formula & system & functional & remark & sixth-layer segregation energy, referenced to the ninth layer, negative if favourable [eV] & E$_{seg}$ (layer 9 → layer 1), with that site's Br released as ½ Br$_{2}$(g), negative if favorable [eV] \\
\hline
bromine-terminated Si(001)-2×1 surface & neutral Al atom on Si's site, cell cross-section 2.36 nm² parallel to the surface & r2SCAN+rVV10 & this method missed its lab check & -0.02 & 1.09 \\